Computed values

crystal & space group & case & theory & remark & result \\
\hline
O interstitial inside the layer of free-standing monolayer 2H-MoTe$_2$ & - & - & rev-vdW-DF2 & such values missed their lab check & E(+/0) - E$_{VBM}$ -0.20 eV; donor ionization energy (+/0) 1.31 eV; vacuum-referenced (+1/0) charge transition level -5.28 eV; acceptor ionization energy (0/-) 1.31 eV; E$_{CBM}$ - E(0/-) -0.21 eV; vacuum-referenced (0/-1) charge transition level -3.77 eV \\
interstitial O in a non-crystalline In-Ga-Zn mixed oxide (In:Ga:Zn = 2:1:3 by moles of metal) & - & at a site where it rests at charge 0 as a peroxide ion, with O bonded to Zn at 2.01 Å, Zn at 2.01 Å, Zn at 2.05 Å, and O bonded to Zn at 1.92 Å, In at 2.20 Å & DFT-r2SCAN & a learned potential made the glass; not checked against measurements, and a related check on crystals missed; one site in one model & E(0/2-) - E$_{VBM}$ 0.41 eV \\
silicon vacancy in free-standing single-layer WSi$_2$N$_4$ & - & - & DFT-HSE06 & an unsure charge correction; such values missed their lab check & E(-/2-) - E$_{VBM}$ 1.03 eV; E$_{CBM}$ - E(-/2-) 1.60 eV; vacuum-referenced (-1/-2) charge transition level -4.45 eV \\
1T-HfS$_2$ & - & point defect Nb$_{\mathrm{Hf}}$ & DD-RSH-CAM & less sure for a partly filled d or f shell; this method missed its lab check & E(+/0) - E$_{VBM}$ 1.09 eV; donor ionization energy (+/0) 0.95 eV; acceptor ionization energy (0/-) 1.53 eV; E$_{CBM}$ - E(0/-) 0.52 eV \\
β-Si$_3$N$_4$ & - & point defect Be$_{\mathrm{Si}}$ & r2SCAN with HSE06 band edges & the host's gap may be too narrow & acceptor ionization energy (0/-) 1.00 eV; E$_{CBM}$ - E(0/-) 4.77 eV; E(-/2-) - E$_{VBM}$ 1.76 eV; E$_{CBM}$ - E(-/2-) 4.01 eV \\
HfZrO$_4$ & Pc, no. 7 & point defect F$_{\mathrm{O}}$, ordered phase of the alloy, minimum-energy defect configuration at each q & DD-r2SCAN & not checked against measurements & acceptor ionization energy (0/-) 5.83 eV; shift per unit pressure of the (0/-1) defect level measured from the valence band edge, E$_T$ − E$_V$ 8 meV/GPa; pressure coefficient of E$_C$ − ε(0/-1) 5 meV/GPa \\
rutile GeO2 & P42/mnm & interstitial Ru & r2SCAN with HSE06 band edges & a lower state may be missing; less sure for a partly filled d or f shell; an unsure finite-size correction; the host's gap may be too narrow & E(4+/3+) - E$_{VBM}$ 0.73 eV; E$_{CBM}$ - E(4+/3+) 3.03 eV; E(3+/2+) - E$_{VBM}$ 1.30 eV; E$_{CBM}$ - E(3+/2+) 2.46 eV \\
interstitial O in amorphous In-Ga oxide (In:Ga = 1:2) & - & mean over sites & DFT-r2SCAN & a learned potential made the glass; not checked against measurements, and a related check on crystals missed & E(0/2-) - E$_{VBM}$ 0.74 eV \\
O2 on Se's site in free-standing monolayer PdSe2 (pentagonal) & - & - & DFT-HSE06 & the same atoms are lower as another defect; such values missed their lab check & E(+/0) - E$_{VBM}$ -0.30 eV; donor ionization energy (+/0) 2.52 eV; vacuum-referenced (+1/0) charge transition level -6.28 eV \\
substitutional nitrogen impurity (N_O) in amorphous In-Ga-Zn-O of composition In:Ga:Zn = 2:1:1 & - & on O site, pre-defect bond distances 1.97 Å to Zn and 2.16/2.18/2.26 Å to In & DFT-HSE06 & a learned potential made the glass; not checked against measurements, and a related check on crystals missed; one site in one model & E(+/-) - E$_{VBM}$ 1.44 eV \\
alpha-Al$_2$O$_3$ & - & point defect Mo$_{\mathrm{i}}$ & DD-RSH-CAM & a lower state may be missing; less sure for a partly filled d or f shell; the host's gap may be too wide; this method missed its lab check & E(2+/+) - E$_{VBM}$ 6.52 eV; E$_{CBM}$ - E(2+/+) 3.46 eV; E(+/0) - E$_{VBM}$ 7.42 eV; donor ionization energy (+/0) 2.56 eV; E(0/2-) - E$_{VBM}$ 8.62 eV; E$_{CBM}$ - E(0/2-) 1.36 eV \\
ZnInGaO4 & R3m & Ge on In's site & HSE06 + a hydrogenic model with r2SCAN's band mass & the host's gap may be too narrow; this method missed its lab check & E(+/0) - E$_{VBM}$ 3.01 eV; donor ionization energy (+/0) 0.03 eV \\
rhombohedral YOF & R-3m & Si on F's site & DD-RSH-CAM & a charge may not be stable; the host's gap may be too wide & E(-/2-) - E$_{VBM}$ 6.65 eV; E$_{CBM}$ - E(-/2-) 1.88 eV; E(2-/3-) - E$_{VBM}$ 6.84 eV; E$_{CBM}$ - E(2-/3-) 1.69 eV \\
diamond cubic Si & - & point defect K$_{\mathrm{Si}}$ & r2SCAN with HSE06 band edges & not converged with the cell's size & acceptor ionization energy (0/-) 0.96 eV; E$_{CBM}$ - E(0/-) 0.18 eV \\
alpha-Ge & - & point defect Cu$_{\mathrm{Ge}}$, total magnetic moment 1 μB for q = -2 and 0 μB for q = -3 & DD-r2SCAN & - & E(2-/3-) - E$_{VBM}$ 0.58 eV; E$_{CBM}$ - E(2-/3-) 0.12 eV \\
N on O's site in amorphous In-Ga-Zn oxide (In:Ga:Zn = 1:3:2) & - & at an O site originally bonded to Ga at 1.84 Å, Zn at 1.89 Å, In at 2.16 Å & DFT-HSE06 & a learned potential made the glass; not checked against measurements, and a related check on crystals missed; one site in one model; may include the glass's own relaxation & E(+/-) - E$_{VBM}$ 1.68 eV \\
LiNbO3-type LiTaO$_3$ & - & point defect W$_{\mathrm{i}}$ & r2SCAN with HSE06 band edges & a lower state may be missing; spin-orbit coupling matters here, and is left out; less sure for a partly filled d or f shell; a charge may not be stable; the host's gap is unsure; the guest may have taken a host atom's site & E(3+/2+) - E$_{VBM}$ 4.08 eV; E$_{CBM}$ - E(3+/2+) 1.36 eV; E(2+/+) - E$_{VBM}$ 4.30 eV; E$_{CBM}$ - E(2+/+) 1.14 eV \\
anatase TiO2 & I41/amd & Ag on Ti's site & DFT-HSE06 & less sure for a partly filled d or f shell; a charge may not be stable; the host's gap is unsure & E(3+/2+) - E$_{VBM}$ 0.00 eV; E$_{CBM}$ - E(3+/2+) 3.68 eV \\
4H-SiC & P6$_3$mc, no. 186 & point defect O$_{\mathrm{i}}$ & DD-RSH-CAM & a lower state may be missing; this method missed its lab check & E(0/2-) - E$_{VBM}$ 2.58 eV; E$_{CBM}$ - E(0/2-) 0.76 eV \\
alpha-quartz SiO2 & P3221 & C on O's site next to interstitial H, net spin 0 μB at charge +1 and 1 μB at charge 0 & HISS & this method missed its lab check & E(+/0) - E$_{VBM}$ 2.20 eV; donor ionization energy (+/0) 6.78 eV \\
zinc-blende GeSi & F-43m & Sb on Ge's site & DD-RSH-CAM + a hydrogenic model with r2SCAN's band mass & this method missed its lab check & E(+/0) - E$_{VBM}$ 0.99 eV; donor ionization energy (+/0) 0.02 eV \\
Ge substitutional at the W site of freestanding single-layer 2H-WSe$_2$ & - & - & r2SCAN+rVV10 & such values missed their lab check & E(+/0) - E$_{VBM}$ 0.01 eV; donor ionization energy (+/0) 1.69 eV; vacuum-referenced (+1/0) charge transition level -5.34 eV; acceptor ionization energy (0/-) 0.90 eV; E$_{CBM}$ - E(0/-) 0.80 eV; vacuum-referenced (0/-1) charge transition level -4.44 eV \\
C-type Dy$_2$O$_3$ & - & point defect Al$_{\mathrm{Dy}}$, 8a site, CN = 6 (O), d$_{avg}$ = 2.28 Å & DFT-HSE06 & a charge may not be stable; the carriers may be the host's own; the host's gap may be too narrow; 4f levels left out & E(4+/3+) - E$_{VBM}$ 0.21 eV; E$_{CBM}$ - E(4+/3+) 5.26 eV; E(3+/2+) - E$_{VBM}$ 0.28 eV; E$_{CBM}$ - E(3+/2+) 5.20 eV \\
SH on N's site in free-standing monolayer h-BN & - & - & dielectric-dependent range-separated hybrid r2SCAN & such values missed their lab check & E(+/0) - E$_{VBM}$ 0.78 eV; vacuum-referenced (+1/0) charge transition level -7.06 eV; acceptor ionization energy (0/-) 7.27 eV; vacuum-referenced (0/-1) charge transition level -0.58 eV \\